First-principles data

According to r²SCAN, a (11-20) film of Co2Ni7 (≈8-Å-thick layer, film plane {211} in the underlying cubic frame, outermost Ni exchanged for Al) has a calculated bandgap of 0.00 eV. At the vdW-DF3-opt1 level, a (10-10)-oriented YSeF surface in P6_3/mmc, No. 194 (t_film = 10.5 Å) shows an E_vac − E_VBM of 6.42 eV. At the r²SCAN level, RhCu8 in I4/mmm, No. 139 shows a density of states within about 0.4 eV of the Fermi energy of 0.437 states/eV per atom. According to MACE-MPA-0 (machine-learned potential), Sc5IrIn4 in P4/mmm, No. 123 (remark: without LO-TO splitting) has a maximum zone-center phonon frequency (no LO-TO splitting) of 233 1/cm. At the WC level, Y2InGaAl4 in P4/mmm, No. 123 shows a density of states within about 0.4 eV of the Fermi energy of 0.352 states/eV per atom. According to LDA, substitutional Pb on the Sn site in romarchite (SnO) (1 of 16 replaced) has a density of states within about 0.4 eV of the Fermi energy of 0.055 states/eV per atom. At the r2SCAN+D3(BJ) level, a (010)-oriented In5NP3As surface in Cm, No. 8 (t_film = 4.0 Å) shows an E_surf of 0.67 J m⁻². According to MACE-MPA-0 (machine-learned potential), orthorhombic TlO4Cl in Pnma has a ΔH_f of -0.44 eV per atom. In experiments on TlO4Cl (Pnma), the formation enthalpy is -138 kJ/mol (orthorhombic, 298 K). At the MACE-MPA-0 (machine-learned potential) level, the (10-10) surface of WRh5 in P-62m (12.2 Å film) shows an E_surf of 2.58 J m⁻². At the r²SCAN level, substitutional Cu on the Cd site in Mg2CdZnTe4 in Amm2, No. 38 (1 of 4 replaced) shows a total spin magnetic moment of the cell of 0.913 Bohr magnetons and a largest local spin magnetic moment μ_spin of 0.230 Bohr magnetons. At the PBEsol+DMFT level, substitutional W on the vanadium site in TaVSi2As2 in P4mm, No. 99 (1 of 4 replaced) shows a largest persistent d-electron local moment in the paramagnet of 0.144 Bohr magnetons and a maximum short-time (τ = 0) d-shell moment of 1.797 Bohr magnetons. At the r²SCAN level, substitutional Ga on the Sn site in Hf4SnC2Bi in P-6m2, No. 187 (1 of 4 replaced) shows a lattice constant a of 3.374 Å, a lattice parameter c of 14.28 Å, a mean dopant-site bond length (CN = 12) of 3.198 Å and a lattice volume change on a per-atom basis of -0.780 %. At the MACE-MPA-0 (machine-learned potential) level, Cd4MgZn3O8 in P1, No. 1 shows a volume per atom of 14.5 Å³/atom. According to LDA, a neutral Au vacancy in Rb4AuICl2 in P2/m (32-atom cell) (remark: doubtful: the moment doesn't fit the electron count, so bands are partly filled on this k-mesh) has a total spin magnetic moment of the cell of 0.715 Bohr magnetons and a largest local spin magnetic moment μ_spin of 0.067 Bohr magnetons. At the OFR2 level, Rb substituting for Ba in Ba2CaReO6 in Fm-3m (1 in 8) (remark: doubtful: it includes the strain energy of another functional's geometry) shows a substitutional energy of 2.12 eV. According to MACE-MPA-0 (machine-learned potential), VP4 in C2/m, No. 12 has a bulk modulus K of 110 GPa. At the PET-OMAD-S (machine-learned potential) level, NbW3 in Immm, No. 71 shows a G_H of 97.86 GPa, an aggregate Young's modulus Y (VRH) of 260.6 GPa, a Poisson's ratio from the Hill-averaged bulk and shear moduli of 0.331, a longitudinal sound speed in the polycrystalline material of 4.831 km/s, an isotropic aggregate V_S of 2.426 km/s and a Debye temperature from elastic constants of 320.9 K. At the r²SCAN level, the (110) surface of Nb2Ru3Al in P4/mmm (8.7 Å film) shows a ⟨d_NN⟩ of 2.594 Å, a film thickness (nucleus to nucleus) of 6.840 Å and a minimum nearest-neighbour distance of 2.493 Å. At the PBEsol level, a (100) film of BeZn2Te3 (about 8 Å thick ({110} on the underlying cubic axes), with S for the outermost Te) shows a calculated minimum direct energy gap of 1.383 eV. According to PBEsol, a (110)-oriented Pb2Sn2S3Se surface in P4mm, No. 99 (t_film = 8.8 Å) has an EA of 3.64 eV. At the HSE06 level, a (100)-oriented ZrAg2 surface in I4/mmm, No. 139 (t_film = 5.3 Å) shows an E_vac − E_F of 3.95 eV. According to HSE06, a (100)-oriented CoPtCu surface in I4mm, No. 107 (t_film = 4.0 Å) has an E_vac − E_F of 4.60 eV. At the r²SCAN level, ordered Sr0.5Ca0.5Si2 in P-3m1, No. 164 shows a lattice constant a of 3.927 Å, a lattice parameter c of 10.09 Å, a density ρ of 2.958 g/cm³, a ⟨d_NN⟩ of 2.639 Å and a minimum nearest-neighbour distance of 2.407 Å. According to HSE06, substitutional Au on the Ag site (site 1 of 2) in Fr2Ag2HfSe4 in C2, No. 5 (1 of 8 replaced) has a calculated largest E_g near the Fermi energy of 2.437 eV and a calculated electronic gap between occupied and empty levels of 2.437 eV. According to vdW-DF-cx, BaYCuTe3 in Cmcm, No. 63 has a calculated largest E_g near the Fermi energy of 0.537 eV and a calculated electronic gap between occupied and empty levels of 0.537 eV. At the r²SCAN level, the (10-11) surface of IrPt in R-3m (7.1 Å film) shows an E_vac − E_F of 5.49 eV. According to r2SCAN+SOC, a (111)-oriented Cs2BiF6 surface in Fm-3m, No. 225 (t_film = 5.4 Å) (remark: doubtful: the average over energy may be far from the value at the Fermi level itself, and can even change the other way) has a density of states within about 0.2 eV of the Fermi energy of 0.551 states/eV per atom. At the PBEsol level, Sc3SeS2 in C2/m, No. 12 shows a volume per atom of 18.0 Å³/atom. At the r²SCAN level, a (10-10)-oriented Y2Pt4InAl surface in P-3m1, No. 164 (t_film = 3.8 Å) shows an E_vac − E_F of 3.61 eV. At the r²SCAN level, orthorhombic LaTaO4 shows a calculated largest E_g near the Fermi energy of 3.890 eV and a calculated electronic gap between occupied and empty levels of 3.890 eV. At the SCAN+rVV10 level, Co4Se4Br3Cl in P1 shows a calculated bandgap of 1.23 eV. According to optB88-vdW, BaInP in Pnma has a density of states within about 0.4 eV of the Fermi energy of 0.198 states/eV per atom.